* NiTiO3 (R3c), N substituting for O, 1 in 24: r²SCAN (remark: not the ground state) calculated largest spacing between adjacent energy levels near the Fermi level 0.773 eV, calculated occupied-unoccupied gap 0.545 eV
* rhombohedral YLi2O6I (R-3), Cl_I, 1/4 substitution: HSE06 calculated largest spacing between adjacent energy levels near the Fermi level 3.483 eV, calculated occupied-unoccupied gap 3.483 eV
* monoclinic Zn2CdS2Se (Cm), O_i (q = 0), 36-atom supercell: LDA calculated largest spacing between adjacent energy levels near the Fermi level 1.313 eV, calculated occupied-unoccupied gap 1.313 eV
* MgSe (P42/mnm), As substituting for Se, 1 in 16: r²SCAN calculated largest spacing between adjacent energy levels near the Fermi level 1.936 eV, calculated occupied-unoccupied gap 0.922 eV [measured: undoped MgSe (zinc blende, F-43m): band gap = 4.05 eV (300 K)]
* triclinic AuSiAs (P1): r²SCAN calculated largest spacing between adjacent energy levels near the Fermi level 0.604 eV, calculated occupied-unoccupied gap 0.604 eV
* monoclinic Al5InP2As4 (Pm), Cd_In, 1/4 substitution: r²SCAN (remark: doubtful: the moment doesn't fit the electron count, so bands are partly filled on this k-mesh) calculated largest spacing between adjacent energy levels near the Fermi level 1.077 eV, calculated occupied-unoccupied gap 0.000 eV
* Zn2SiO4-V: r²SCAN calculated largest spacing between adjacent energy levels near the Fermi level 2.982 eV, calculated occupied-unoccupied gap 2.982 eV [measured: Zn2SiO4 (willemite, R-3): band gap = 5.4 eV]
* Na2YInI6 (R3): AK13 calculated largest spacing between adjacent energy levels near the Fermi level 3.318 eV, calculated occupied-unoccupied gap 3.318 eV